Simulation summary

C7H7BrO (space group P21, #4) by r2SCAN+rVV10 => energy separation between the two highest valence bands 0.00 eV
RuMgY2 (space group Pnma, #62) by r2SCAN => shortest Y–Ru distance 2.78 Å, shortest Mg–Ru distance 2.80 Å
V3Ta2Si (space group R-3m, #166) by r2SCAN => electronic DOS at the Fermi energy 0.85 per eV per atom
AgCu3Sr4 (space group Pmm2, #25) by r2SCAN => ΔE_f -0.09 eV/atom
HgTlKS2 (space group P2/c, #13) by HSE06 => calculated VBM–CBM gap 2.08 eV
Al10PdBa3O20 (space group C2/m, #12) by r2SCAN shifted to the HSE06 gap => refractive index n for 589 nm light polarised nearly normal to the b–c plane 1.78, index of refraction along b at a wavelength of 589 nm 1.80, refractive index at 589 nm at 4° to the c axis 1.84
Mg4TaPd15 (space group P4/mmm) by r2SCAN => reflectance at a wavelength of 450 nm 57 %, reflectance at a wavelength of 550 nm 60 %, reflectance at a wavelength of 633 nm 59 %, reflectance at a wavelength of 650 nm 59 %
Nb4Zr2C3Sb3 (space group C2/c, #15) by r2SCAN => number of 5s electrons per antimony atom in filled states 1.5, normalized first moment of the occupied Sb 5s projected density of states about E_F -10.11 eV, number of 5p electrons per antimony atom in filled states 3.5, normalized first moment of the occupied Sb 5p projected density of states about E_F -3.63 eV
wurtz-stannite CdLi2SiS4 by r2SCAN shifted to the HSE06 gap => refractive index n_a at 589 nm 2.20, index of refraction along b at a wavelength of 589 nm 2.15, refractive index n in the crystallographic c direction at λ = 589 nm 2.19
Ti2ScO5 (space group Cc, #9) by r2SCAN+U => effective mass of electrons 6.10 m0
RaFeO3 (space group R3m) by r2SCAN+U => shortest Fe–O distance 1.81 Å, shortest Ra–O distance 2.91 Å
Li2BaP2O7 (space group C2/c) by r2SCAN => elastic stiffness constant C46 2.1 GPa
KMnCrCl5 (space group C2/c) by r2SCAN+U+rVV10 => net magnetization 0.12 Bohr magnetons per atom
SrBa2SbN (space group P4/mmm, #123) by HSE06 => calculated VBM–CBM gap 0.27 eV
MgCo3B2 (space group P6422) by r2SCAN => number of 3d electrons per cobalt atom in filled states 7.9, normalized first moment of the occupied Co 3d projected density of states about E_F -2.28 eV, number of 2p electrons per boron atom in filled states 2.8, normalized first moment of the occupied B 2p projected density of states about E_F -4.47 eV
AuLa2RbS4 (space group Cmcm, #63) by r2SCAN+rVV10 => number of 4p electrons per rubidium atom in filled states 6.0, Rb 4p-band center vs. VBM (occupied states) -10.40 eV, number of 5d electrons per lanthanum atom in filled states 1.8, number of 4f electrons per lanthanum atom in filled states 0.2, La 4f-band center vs. VBM (occupied states) -1.51 eV, number of 5d electrons per gold atom in filled states 9.6